Calculated properties

Calculations on an O atom (bonded to 2 Ga and 1 Zn; 3.07 Å from the defect) at an O vacancy holding two H (charge 0; as two H on metals; the missing O was bonded to 2 In, 1 Ga and 1 Zn; nearest metals In at 2.0 Å, In at 2.2 Å, Ga at 2.3 Å, Zn at 2.8 Å and Ga at 3.3 Å) in amorphous mixed oxide of indium, gallium and zinc in the atomic proportions 3:1:2 with HSE06 on r2SCAN geometries (remark: such values missed their lab check; a learned potential made the glass; includes a lasting rearrangement of the glass) yield a ¹⁷O quadrupolar coupling constant C_Q of 5.89 MHz.

With DFT (r2SCAN), we obtain for an O atom (bonded to 1 In and 2 Ga; 1.59 Å from the defect) at interstitial H (charge -1; as a hydroxyl; nearest metals Ga at 2.5 Å, Ga at 2.5 Å, Ga at 2.5 Å, Ga at 2.6 Å and In at 2.8 Å) in a-InGaO (In:Ga = 1:2) (remark: such values missed their lab check; a learned potential made the glass; metals trap two of the electrons, and in HSE06 such forms are almost never as stable as charge +1; includes a lasting rearrangement of the glass) a ¹⁷O quadrupolar coupling constant C_Q of -4.23 MHz and a η (EFG) of 0.89.

Calculations on an O atom (bonded to 2 In and 2 Zn; 3.81 Å from the defect) at interstitial H (charge +1; as a hydroxyl; nearest metals Zn at 2.4 Å, Zn at 2.5 Å, Zn at 2.5 Å, In at 2.6 Å and Zn at 2.6 Å) in a-InZnO (In:Zn = 1:2) with LAK on r2SCAN geometries (remark: such values missed their lab check; a learned potential made the glass) yield a ¹⁷O quadrupolar coupling constant C_Q of 1.79 MHz.

With DFT (r2SCAN), we obtain for an O atom (bonded to 1 In, 1 Ga and 1 Zn at 1.81 to 2.03 Å) in a-InGaZnO4 model prepared by cooling at 3 K/ps (non-defective cell, melt-quench realization 6) (remark: such values missed their lab check; a learned potential made the glass) a ¹⁷O quadrupolar coupling constant C_Q of 4.89 MHz and a η (EFG) of 0.61.